zinc-blende ZnS (#216) by DD-r2SCANH -> calculated band-gap energy 3.95 eV; vs expt.: band gap = 3.54 eV (sphalerite, 298 K)